YRuPO in P4/nmm, +0.5% biaxial strain in the (001) plane; DFT (r2SCAN); perpendicular strain ε⊥ along the (001) normal: -0.567 %
1T-PtSe2 in P-3m1, +1% uniaxial strain along [11-20]; r2SCAN+D3(BJ); calculated bandgap energy: 0.00 eV [measured: PtSe2 (1T, P-3m1): band gap = 0.62 eV (film, bilayer, scanning tunneling spectroscopy)]
MgSc2SnN4 in Pmm2; PET-MAD-S 1.6 (machine-learned potential); mean atomic volume: 13.3 Å³/atom
Ru4CuAl5 in P4/mmm, -3% uniaxial strain along [100]; DFT (PBEsol); density of states N(E) averaged over approximately EF ± 0.2 eV: 0.597 states/eV per atom; strain energy: 8.022 meV per atom; uniaxial stress σ (positive in tension): -6.563 GPa